DFT results

According to GGA-PBEsol, a (010)-oriented surface of monoclinic La$_{6}$GeSe$_{5}$ (space group #12) (6.4 Å thick film) has a workfunction of 2.5 eV.
According to r²SCAN, a neutral vacant Mo site in tetragonal MoSiC$_{2}$ (space group #115) (32-atom supercell) has a mean outward relaxation of the nearest neighbours around the defect of 0.155 Å and a maximum change in position of a host atom of 0.157 Å.
According to DFT-LDA, orthorhombic Al$_{2}$AsSb (space group #26) has a ΔE$_{f}$ of -0.3 eV/atom.
According to r²SCAN, a (110)-oriented surface of monoclinic strontium mononitride (space group #12) (9.0 Å thick film) has a workfunction of 2.2 eV.